First-principles data

Compound & Symmetry & System & Functional & Calculated E$_{g}$ [eV] \\
\hline
MgAl2HfO6 & R3 & on the lattice of MgGa2HfO6 & HSE06 & 6.62 \\
BeCd3S2Se2 & R3m & - & DD-r2SCANH & 2.31 \\